Calculated properties

Compound, Symmetry, Case, Theory, Remark, Result
La2IrNi4Sb3, P-4m2, "point defect V_Ni^{0} (site 1 of 3), simulation box of 30 atoms", r²SCAN, -, average DOS within approximately ±0.4 eV of the Fermi level 0.871 states/eV per atom
PtNi3Al4, I4/mmm, -, r²SCAN, -, cell parameter a 4.113 angstrom; unit cell dimension c 11.79 angstrom; ρ_calc 7.982 g/cc; avg. NN distance r_NN 2.499 angstrom; closest atom–atom distance 2.475 angstrom
Nb2CoNi3, P63/mmc, "(10-10) surface, 4.1 Å slab", GGA-PBEsol, -, avg. NN distance r_NN 2.381 angstrom; separation of the film's two opposite outermost atomic planes 2.767 angstrom; closest atom–atom distance 2.324 angstrom
MgIrZn2, I4/mmm, "(100) surface, 5.7 Å slab", MACE-MPA-0 (machine-learned potential), -, E_surf 1.35 J/m2
CoFe, P-6m2, "point defect Al_Fe, 1 of 18 replaced", r²SCAN, -, substitutional energy -0.70 eV
YAu2Ga2, I4/mmm, "point defect Zn_Ga, 1 of 10 replaced", r²SCAN, -, average DOS within approximately ±0.4 eV of the Fermi level 0.443 states/eV per atom
wolframite-type NiMoO4, P2/c, "(001) surface, 9.7 Å slab", r²SCAN, not the ground state, conduction band minimum below the vacuum level 5.63 eV
Sr2Pt3AgAl4, P-4m2, "Ca substituting for Sr, 1 in 8", SOGGA, -, average DOS within approximately ±0.4 eV of the Fermi level 0.542 states/eV per atom